Calculated properties

formula  space group  system  functional  remark  result
amorphous Ga-Zn-O with Ga:Zn = 5:1  -  Ga atom (bonded to 5 O; 3.35 Å from the defect) at an O vacancy holding one H (charge -1; as H on metal; the missing O was bonded to 3 Ga; nearest metals Ga at 1.8 Å, Ga at 1.8 Å, Ga at 2.5 Å, Ga at 3.4 Å and Ga at 3.7 Å)  r2SCAN meta-GGA  such values missed their lab check; a learned potential made the glass; metals trap two of the electrons  quadrupole coupling C_Q of ⁷¹Ga 20.4 MHz; field-gradient asymmetry η 0.36
TaN  P-6m2  cleavage through a sheet of C on N sites in the (10-10) plane, WC-type structure, 2.95 C per nm² or 1 per 4 primitive cells of the plane, neutral cell, cut between atomic planes 1.70 Å apart, with N outermost on one side and Ta on the other, with C on the relaxed surface after cleaving  r2SCAN meta-GGA  r2SCAN probably overstates the clean faces' magnetism; the clean faces are a reconstruction, which may need heat to form  work function (of the face with C, on the side cut with Ta outermost) 4.07 eV
an O vacancy in amorphous Sn-Zn oxide (Sn:Zn = 1:2)  -  -  HISS  a learned potential made the glass; not checked against measurements  standard deviation over sites of the lowest single-hop barrier (charge +2, the vacancy moves) 0.38 eV
the gas-phase ion-pair formation e⁻ + Mg(OH)(hfac) → Mg(hfac)⁺ + OH⁻ + e⁻  -  hfac: hexafluoroacetylacetonato  r2SCAN-D4//ωB97X-D3(BJ)  not checked against measurements  thermochemical threshold energy at 0 K 9.84 eV
Ag  -  migration of the In_Ag–v_Ag pair, path: the lowest for long-range travel  r2SCAN meta-GGA  a rival form or path lies close; the same calculation in PBEsol missed its lab check  migration volume (positive if pressure raises the barrier) 3.1 Å³; slope of the migration barrier with tensile biaxial strain in the (111) plane (minimum over orientations) -26 meV/%; slope of the migration barrier with tensile biaxial strain in the (111) plane (maximum over orientations) -18 meV/%; slope of the migration barrier with tensile strain under uniaxial stress along [100] (minimum over orientations) -54 meV/%; slope of the migration barrier with tensile strain under uniaxial stress along [100] (maximum over orientations) 23 meV/%
monoclinic O2Zr  No. 14  complex of a N atom occupying an O lattice site and a Si atom occupying a Zr lattice site (NO–SiZr), most favourable atomic arrangement for each defect charge  HSE06 hybrid DFT  not checked against measurements  relaxation volume (charge +2, Fermi level at the valence band top) 2.9 Å³; relaxation volume (charge +2, Fermi level at the conduction band bottom) 1.7 Å³
a-In2O3  -  O atom (of a hydroxyl; neighbours In at 2.15 Å (which has 5 O), In at 2.17 Å (5 O); H at 0.974 Å; 0.97 Å from the defect) at interstitial H (charge -1; as a hydroxyl; nearest metals In at 2.6 Å, In at 2.7 Å, In at 2.9 Å, In at 3.2 Å and In at 3.2 Å)  HSE06 on r2SCAN geometries  such values missed their lab check; a learned potential made the glass; metals trap two of the electrons, and in HSE06 such forms are almost never as stable as charge +1; includes a lasting rearrangement of the glass; the sign means little, as η is near 1  quadrupole coupling C_Q of ¹⁷O 6.53 MHz; field-gradient asymmetry η 0.76
H-decorated V_O near the interface of amorphous Al2O3 on ZnO(11-20)  -  0.5 Å from interface 1 on the ZnO side  HSE06 hybrid DFT  one site in one model; not checked against measurements  binding energy (positive if bound) relative to a free H atom (charge +1 before and after) 3.51 eV; binding energy (positive if bound) relative to a free H atom (Fermi level at the CBM of ZnO) 2.91 eV
CoSi2 film grown by thermal ALD from sequential CoH(PF3)4 and SiH3N(CH3)2 exposures, in that order, on Si-terminated CoSi2(111)  -  doses: 10 Pa for 2 s then 100 Pa for 10 s, with 5 s purges  a mean-field microkinetic model on r2SCAN+rVV10//rev-vdW-DF2 (worse than guessing on published processes)  this model missed its lab check; growth from the precursor alone may be false; saturation is unsure, as dense layers rebuild the surface; no growth of CoSi2, with solid C favoured; that may be false, as this functional puts deposition too far uphill  net Co growth per cycle (400 °C) 0.00 atoms/nm²; net Si growth per cycle (400 °C) 0.00 atoms/nm²
clean Ge(111)-2×2 with adatoms  -  reaction SiH3Cl(g) → SiH3* + Cl* (dissociative adsorption; SiH3 goes to the Ge rest atom and Cl to the Ge adatom) at an adatom and the nearest rest atom (bare Ge and bare Ge), 1.66 nm² cell  r2SCAN+rVV10  this method missed its lab check on barriers  activation barrier (from the adsorbed state) 0.34 eV; transition-state energy (relative to the separated reactants) 0.00 eV; reverse barrier 1.02 eV; overall barrier (largest rise from any state to a later one) 0.34 eV
amorphous phase of In-Ga-Zn-O with 2:1:1 cation stoichiometry  -  O atom (bonded to 2 In, 1 Ga and 1 Zn; 3.99 Å from the defect) at interstitial H (charge -1; as H on metal; nearest metals In at 1.8 Å, Ga at 1.9 Å, Ga at 2.7 Å, Ga at 3.2 Å and In at 3.2 Å)  r2SCAN meta-GGA  such values missed their lab check; a learned potential made the glass; the structure isn't a minimum in HSE06; usually not the lowest form at this charge; includes a lasting rearrangement of the glass  quadrupole coupling C_Q of ¹⁷O 2.81 MHz; field-gradient asymmetry η 0.80
amorphous In-Zn-O with In:Zn = 1:1  -  In atom (bonded to 5 O; 2.74 Å from the defect) at interstitial H (charge +1; as a hydroxyl; nearest metals Zn at 2.5 Å, Zn at 2.5 Å, In at 2.7 Å, In at 3.0 Å and In at 3.0 Å)  LAK on r2SCAN geometries  such values missed their lab check, which had only other elements; a learned potential made the glass  quadrupole coupling C_Q of ¹¹⁵In 260 MHz
amorphous In-Ga-O with In:Ga = 2:1  -  O atom (bonded to 1 In and 2 Ga; 2.73 Å from the defect) at an O vacancy with one H 4.4 Å away (charge +1; as H on metal; the missing O was bonded to 1 In and 2 Ga; the metals nearest to the vacant site are Ga at 2.1 Å, Ga at 2.5 Å, In at 2.7 Å, In at 3.1 Å and Ga at 3.2 Å)  r2SCAN meta-GGA  such values missed their lab check; a learned potential made the glass  quadrupole coupling C_Q of ¹⁷O 4.53 MHz; field-gradient asymmetry η 0.44
gaseous SiF3OOH  -  -  ωB97X-D3(BJ)  -  dipole moment 1.95 D
amorphous phase of In-Ga-Zn-O with 2:1:3 cation stoichiometry  -  O atom (bonded to 2 In and 1 Zn at 1.88 to 2.09 Å), melt-quench model no. 4, without defects  r2SCAN with semicore states  such values missed their lab check; a learned potential made the glass  quadrupole coupling C_Q of ¹⁷O 5.37 MHz
gaseous GaH2(OEt)  -  name: ethoxodihydridogallium  binary-encounter-Bethe (BEB) theory on Hartree-Fock orbitals with an ωB97M-V threshold  not checked against measurements  total electron-impact ionization cross section at 12 eV 0.225 Å²; total electron-impact ionization cross section at 15 eV 1.12 Å²
AsGa  -  complex of a Ga-on-As antisite and an interstitial H atom (Ga_As–H_i), total magnetization (μB): 1 for q = 0, 0 for q = -1  HISS  such values missed their lab check  relaxation energy (charge 0, from the geometry of charge -1) 0.24 eV; Huang Rhys factor (charge 0, from the geometry of charge -1) 13; effective phonon energy (charge 0, along the 0/-1 configuration coordinate) 18 meV; relaxation energy (charge -1, from the geometry of charge 0) 0.32 eV; Huang Rhys factor (charge -1, from the geometry of charge 0) 14; effective phonon energy (charge -1, along the 0/-1 configuration coordinate) 23 meV
monoclinic HfO2  P21/c  Ta on Hf's site next to interstitial H, charge -1, spin 1/2, about C1 symmetry, nucleus: Hf with 7 O at 2.07 to 2.25 Å, 3.49 Å from the atom with the most spin  DD-PBE0 on HSE06 geometries  hardly checked against measurements for such a metal; the isotropic part lacks core polarization  isotropic ¹⁷⁷Hf hyperfine coupling a 8.86 MHz; axial ¹⁷⁷Hf hyperfine coupling b (A∥ = a + 2b) 0.23 MHz
interstitially incorporated C close to where the SiO2 film meets the 4H-SiC(1-100) substrate  -  depth 2.4 Å on the 4H-SiC side of interface 1, 1-C/2-Si bonded at q = +2, 1-C/3-Si bonded at q = -2  HISS  one site in one model; shallow levels aren't counted; the defect moves or rebonds away from this site; its depth differs with its charge  stable charge with the Fermi level at the VBM of 4H-SiC 2 e; stable charge with the Fermi level at the CBM of 4H-SiC -2 e
amorphous In-Ga-Zn oxide (In:Ga:Zn = 3:1:1)  -  O atom (bonded to 2 In and 1 Ga at 1.83 to 2.12 Å), defect-free, quenched sample 5  r2SCAN with semicore states  such values missed their lab check; a learned potential made the glass  quadrupole coupling C_Q of ¹⁷O 2.94 MHz
B-Nb2O5  C2/c  Rh on Nb's site  DD-RSH-CAM  less sure for a partly filled d or f shell; a charge may not be stable  transition level above valence band (+1/0) 1.84 eV; transition level below conduction band (+1/0) 2.98 eV; transition level above valence band (0/-1) 2.06 eV; transition level below conduction band (0/-1) 2.75 eV
hydroxylated α-Al2O3(0001) surface with 15.3 bridging OH groups per nm²  -  ordered monolayer of the aminosilane C10H16F9NSi (O-H* + R-SiMe2(NMe2) → O-SiMe2R* + HNMe2, R = 1H,1H,2H,2H-perfluorohexyl), surface density 2.56 molecules per nm², 2 in each cell  rev-vdW-DF2  not checked against measurements  reaction energy per molecule (from the uncoated surface and the gas, negative if favourable) -0.68 eV; reaction energy per area (from the uncoated surface and the gas, negative if favourable) -1.7 eV/nm²
Al impurity at the Σ19 (331)/[1-10] symmetric tilt boundary of fcc Cu  -  Cu-site substitution, solute areal density 3.59 nm⁻²  r2SCAN + Landauer transport  this method missed its lab check on pure metals' clean boundaries; may not be converged  specific resistance added to the clean boundary's 0.081 fΩ m²; specific resistance 0.336 fΩ m²; mean electron reflection probability 28.0 %; Landauer conductance per area 0.8325 ×10¹⁵ S/m²
reaction Ru(CH2CHCHCH2)(PhEt)* → Ru(CH2CHCHCH)(PhEt)* + H* on Ru(10-15) precovered with 11.8 H per nm²  -  1.69 nm² cell, PhEt: ethylbenzene  r2SCAN+rVV10//rev-vdW-DF2  the same calculation in rev-vdW-DF2 missed its lab check on clean surfaces' barriers; the barrier may be too low, as DFT didn't follow the whole path; it binds differently on the clean surface  energy of the transition state less that on the clean surface, both relative to the gas 1.49 eV